Simulation summary

## amorphous Ta2O5 with 4.7 OH groups/nm², O atom (in C3H7AlO; bonded to C and Al) of the adsorbed product of the step O-H* + O-AlMe(OiPr)* → (O)2Al(OiPr)* + CH4 (earlier: AlMe2(OiPr) monomer binds at O-H and loses Me as CH4), at a coverage of 0.79/nm²
r2SCAN on r2SCAN+rVV10 geometries results
remark: one small patch, and a learned potential made the glass; the surface is metastable, as it has a lower form; the product may have lower forms
ground-state q_Bader(O): -1.41 e
O Bader charge (core-hole state, incl. hole charge): -0.77 e
gain in QTAIM electron population of the adsorbate due to the core hole (exaggerates the charge transfer): 0.13